First-principles data

Task: estimate the BEEF-vdW result for Rh2AgZn3 (space group Cmmm, No. 65) (remark: without LO-TO splitting).
Answer: highest optical phonon frequency at Γ 214 1/cm